{"compound": "O substituting for N at the Σ13 (510)[001] symmetric tilt grain boundary in rock-salt TiN", "system": "Γ = 1/0.91 atoms/nm²", "method": "RPBE", "remark": "not checked against measurements", "segregation energy from a substitutional site in bulk TiN (negative if bound) (most stable site) [eV]": -0.41}